DFT results

Formula & Symmetry & System & Functional & Remark & Result \\
\hline
rhombohedral HfNiSi & R-3m & neutral Hf-on-Ni antisite defect (7-fold site), 36-atom supercell & DFT (r2SCAN) & - & calculated highest occupied to lowest unoccupied eigenvalue gap 0.078 eV \\
orthorhombic Mg4La2PtCu (0 1 0) & Amm2 & 6.5 Å thick film & mBEEF & - & calculated energy gap 0.00 eV \\
monoclinic CoSi (0 1 0) & P2_1/c & 8.7 Å thick film & hybrid DFT (HSE06) & - & D(E) averaged from about 0.2 eV below to about 0.2 eV above EF 0.292 states/eV per atom \\
tetragonal Sc3NiZn2 (1 1 0) & P4/mmm & 4.6 Å thick film & DFT (LDA) & - & WF 3.08 eV \\
tetragonal HfVBi & I4/mmm & - & DFT (r2SCAN) & doubtful: the cell and its end members may not have kept one structure & energy of mixing ΔE_mix (reference states: V2Bi and Hf2Bi, both in space group I4/mmm) -75.14 meV per atom \\
monoclinic CaLa5Au6 & C2/m & - & hybrid DFT (HSE06) & - & D(E) averaged from about 0.4 eV below to about 0.4 eV above EF 0.623 states/eV per atom \\
FePd5 & - & (010) film, about 11 Å thick, with Ni for the outermost Pd & HSE03 & doubtful: the result may owe much to the strain of another method's geometry & magnetic moment per atom 1.12 μ_B/atom \\
rhombohedral ZrTiAs2 & R3m & neutral Zr-on-As antisite defect (6-fold site), 28-atom simulation cell, with respect to the elemental phases & DFT (r2SCAN) & - & E_form 5.28 eV \\
trigonal PtSeTe & P-3m1 & - & HSE06+D3(BJ) & - & D(E) averaged from about 0.4 eV below to about 0.4 eV above EF 0.273 states/eV per atom \\
tetragonal MgAg2TiS4 & I-4 & - & DFT-PBEsol & - & hole conductivity effective mass (directional harmonic mean) 1.012 m_e; Hill shear modulus 11.99 GPa; Hill-averaged Young's modulus 33.89 GPa; C11 77.83 GPa; C12 58.96 GPa \\
Hf3Ti2Se10 & P-3m1 & neutral Hf vacancy (site 1 of 2), 45-atom cell, from the pure elements & HSE06+D3(BJ) & doubtful: it includes the strain energy of another functional's geometry & E_form 9.22 eV \\
tetragonal Hf2FeIr2CuGa2 & P-4m2 & - & DFT (r2SCAN) & - & D(E) averaged from about 0.4 eV below to about 0.4 eV above EF 0.483 states/eV per atom; spin polarization near the Fermi level 10.46 %; largest atomic spin magnetic moment 1.487 μ_B \\
IrCuIn4 & Fmmm & neutral In vacancy, 24-atom cell & DFT (r2SCAN) & - & average outward displacement of the defect's nearest neighbors -0.096 angstrom; maximum displacement of a host atom from its unrelaxed position 0.645 angstrom \\
Ca3PdIn3Sn2 & P-62m & (10-10) surface, 13.1 Å film & DFT (r2SCAN) & - & surface formation energy 0.78 J/m² \\
Ba2HfFeO6 & Fm-3m & neutral Ba vacancy, 30-atom cell, from the pure elements & r2SCAN+rVV10 & doubtful: it includes the strain energy of another functional's geometry & E_form 9.02 eV \\
tetragonal CaPt2GeSi (1 0 0) & P4/nmm & 6.4 Å thick film & vdW-DF3-opt2 & - & WF 4.31 eV \\